First-principles data

DFT (PBEsol) run on Bi1 Zr1 [P6_3/mmc, No. 194] (remark: without LO-TO splitting) finished: top zone-centre optical mode = 188 cm⁻¹
DFT (r2SCAN) run on Pb3Tl2O5F2 [I4/mmm] finished: orientationally averaged effective hole mass (harmonic average) = 0.667 m_0
DFT (LDA) run on ThCr2Si2-type BaCo2As2 (remark: doubtful) finished: enthalpy of formation = -0.67 eV per atom
DFT (PBEsol) run on Fe2 Si2 Y1 [I4/mmm, No. 139], +2% biaxial (001) strain at constant perpendicular cell length finished: average nearest-neighbor distance = 2.439 angstrom, shortest bond length from Fe to its first coordination sphere = 2.273 angstrom, largest Fe–ligand distance in the first coordination shell = 2.273 angstrom
DFT (PBE) run on Pt2 Ru3 [I4/mmm, No. 139], +1.6% (001) biaxial strain finished: lattice constant a = 2.763 angstrom, cell length c = 19.31 angstrom, density = 15.62 g/cm^3, average nearest-neighbor distance = 2.710 angstrom, shortest bond length from Pt to its first coordination sphere = 2.744 angstrom, largest Pt–ligand distance in the first coordination shell = 2.874 angstrom
PBE+D3(BJ) run on lanthanum disilicide (LaSi2) [P4_132, No. 213] finished: density of states within about 0.4 eV of the Fermi energy = 0.682 states/eV per atom
PBEsol+U run on KLaTi2O6 [Pmm2] finished: CBM effective mass = 0.66 m_0
DFT (PBEsol) run on Ag5 Cu1 Ga1 Sn1 [Pmm2, No. 25] (remark: doubtful: it includes the strain energy of another functional's geometry) finished: enthalpy of formation = 0.00 eV per atom
MACE-MPA-0 (machine-learned potential) run on L21 Co2MnGa, uniaxial strain ε = -0.75% along [110] finished: average volume per atom = 11.8 A^3/atom
DFT (PBE) run on BaAg2ZrTe4 [Cmm2] finished: largest Zr–ligand distance in the first coordination shell = 2.765 angstrom
hybrid DFT (HSE06) run on Al2 Ga2 In1 P5 [Imm2, No. 44], -3.6% (010) biaxial strain finished: calculated Eg = 1.49 eV
DFT (PBE) run on Hg2ZnTe3 [C2], +2% biaxial strain in the (001) plane finished: lattice constant a = 7.669 angstrom, b = 5.014 angstrom, cell length c = 10.23 angstrom, density = 7.190 g/cm^3, average nearest-neighbor distance = 2.716 angstrom, shortest bond length from Zn to its first coordination sphere = 2.700 angstrom